monoclinic BiSb₃S₆ [P2₁/m] by HSE06 with spin–orbit coupling => intrinsic S at 600 K -637 μV/K, intrinsic S at 900 K -387 μV/K
orthorhombic HgMgTe₂ [Pmn2₁] by r2SCAN with spin–orbit coupling (remark: The undoped crystal's own electrons and holes change the coefficient by 10 μV/K or more up to 10¹⁸ per cm³ at 900 K, and the second set's often at heavier doping and lower temperature too. Those values hang on the gap, and on giving electrons and holes the same relaxation time. r2SCAN usually makes a gap too narrow. HSE06 gives these bands a gap of 1.14 eV) => intrinsic S at 600 K -450 μV/K, intrinsic S at 900 K -294 μV/K
GeS [P21/m] by HSE06 with spin–orbit coupling => intrinsic S at room temperature along the principal axis with the smallest σ 285 μV/K, intrinsic S at T = 600 K along the principal axis with the smallest σ 158 μV/K, intrinsic S at T = 900 K along the principal axis with the smallest σ 108 μV/K
trigonal AlSiTe₃ [P3̄1m] by r2SCAN with spin–orbit coupling (remark: The undoped crystal's own electrons and holes change the coefficient by 10 μV/K or more up to 10¹⁸ per cm³ at 900 K, and the second set's often at heavier doping and lower temperature too. Those values hang on the gap, and on giving electrons and holes the same relaxation time. r2SCAN usually makes a gap too narrow. HSE06 gives these bands a gap of 1.47 eV) => intrinsic S at 600 K -256 μV/K, intrinsic S at 900 K -308 μV/K